Computed values

Within r2SCAN+rVV10 with HSE06 band edges, ZnAl₂S₄(111) [Fd-3m] contacted by TiAl₃(101) [I4/mmm] (remark: this method failed a lab check: a barrier's change between two metals on one substrate) is found to have an Ec − EF at the interface of 0.818 eV and an EF − Ev at the interface of 2.59 eV.
Nb₂O₅(100) [C2/c] with a BaBr₂(001) [Pnma] overlayer, lattice match 2 was studied in r2SCAN+rVV10 with HSE06 band edges, where its valence band offset ΔEv (positive if lower in Nb₂O₅) equals 1.88 eV and its conduction band offset ΔEc (positive if lower in Nb₂O₅) equals 2.97 eV.
Within r2SCAN+rVV10, the TeO₂(100)–Cu(001) interface (remark: this method failed a lab check: a work of adhesion's change between two substrates) is found to have a W_sep of 0.750 J/m^2, an interfacial work of adhesion (bounded above by 2γ of the metal) of 0.753 J/m^2 and an equilibrium contact angle of 129 °.
Sb₃Pd deposited on HfO₂ was studied in r2SCAN with HSE06 band edges (remark: a learned potential made the glass; doubtful), where its EF − Ev at the interface equals 3.15 eV.
In3Ga on amorphous ZrO2 was studied in DFT (r2SCAN) (remark: a learned potential made the glass; this method failed a lab check: effective work function on HfO₂), where its metal gate effective work function equals 4.05 eV.
MgRh₂O₄(100) [Fd-3m] with a Cu₂CdSnTe₄(001) [I-42m] overlayer was studied in r2SCAN+rVV10 with HSE06 band edges, where its valence band offset ΔEv (positive if lower in MgRh₂O₄) equals 0.912 eV and its conduction band offset ΔEc (positive if lower in MgRh₂O₄) equals -1.69 eV.
Within r2SCAN+rVV10, KCl(100) [Fm-3m] on Cu₂ZnSiS₄(010) [Pmn2₁] is found to have a W_sep of 0.263 J/m^2, a minimum distance across the interface d_min of 2.40 Å and an interface dipole barrier of -0.881 eV.
Al0.5625Ga0.4375Sb/In0.8125Ga0.1875As0.5Sb0.5 on Al0.5625Ga0.4375Sb(001) was studied in HSE06+SOC, where its conduction band offset ΔEc (positive if lower in Al₀.₅₆₂₅Ga₀.₄₃₇₅Sb) equals -1.02 eV, its valence band offset ΔEv (positive if lower in In₀.₈₁₂₅Ga₀.₁₈₇₅As₀.₅Sb₀.₅) equals -0.0921 eV, its theoretical energy gap of Al₀.₅₆₂₅Ga₀.₄₃₇₅Sb equals 1.24 eV and its theoretical energy gap of In₀.₈₁₂₅Ga₀.₁₈₇₅As₀.₅Sb₀.₅ equals 0.128 eV.
Within r2SCAN+rVV10 with HSE06 band edges, RbErS₂(0001) [R-3m] with a HgF₂(111) [Fm-3m] overlayer (remark: 4f levels left out) is found to have a valence band offset ΔEv (positive if lower in RbErS₂) of -2.43 eV and a conduction band offset ΔEc (positive if lower in RbErS₂) of -3.11 eV.
Within r2SCAN+rVV10, the B₂O₃(01−11)–Sb(0001) interface is found to have an interfacial distance of 3.11 Å.
Within DFT (r2SCAN), tetragonal AgAl₂CuTe₄ (I-4) is found to have a misfit strain for the best symmetry-preserving match to Si(001) of 12.1 %, a minimal coincident interface area (MCIA) with Si(001) at 2% tolerance of 74 Å², a misfit strain ε on Si(001) (optimal simple match with symmetry preserved) of 12.07 % and a misfit strain for the best simple lattice match to Si(001) of 12.1 %.
Within r2SCAN+rVV10 with HSE06 band edges, LaOBr(001) [P4/nmm] contacted by Pt(100) [Fm-3m] (remark: this method failed a lab check: a barrier's change between two metals on one substrate) is found to have an Ec − EF at the interface of 2.01 eV and an EF − Ev at the interface of 3.01 eV.